[HSE06 on r2SCAN geometries] amorphous InGaZnO4 quenched at 270 K/ps, H atom (of a hydroxyl; nearest O at 1.002 and 1.67 Å; its O has Ga at 1.89 Å (which has 5 O), In at 2.27 Å (6 O), Ga at 2.31 Å (5 O)) at interstitial H (charge +1; as a hydroxyl; nearest metals Ga at 2.5 Å, Ga at 2.6 Å, Ga at 2.7 Å, In at 2.8 Å and Zn at 2.8 Å) (remark: such values missed their lab check, which had only other elements; a learned potential made the glass): ²H quadrupolar coupling constant (C_Q) = 0.188 MHz, EFG asymmetry parameter η = 0.08